DFT results

At the r2SCAN+rVV10 with HSE06 band edges level, Fm-3m LiF(100) on Fm-3m MgS(100), fit 2 shows an Ev(LiF) - Ev(MgS) of -4.93 eV and an Ec(LiF) - Ec(MgS) of 3.08 eV.